First-principles data

[DD-PBE0 on HSE06 geometries] rutile SnO₂ in P4₂/mnm, Hg atom occupying a Sn lattice site (Hg_Sn), charge +1, spin 1/2, about C2h symmetry, nucleus: Hg with 6 O at 2.04 to 2.21 Å, part of the defect, 2.21 Å from the atom with the most spin (remark: the isotropic part lacks core polarization): ¹⁹⁹Hg isotropic hyperfine parameter a = -1114 MHz, anisotropic ¹⁹⁹Hg hyperfine constant b (A∥ = a + 2b) = 93.8 MHz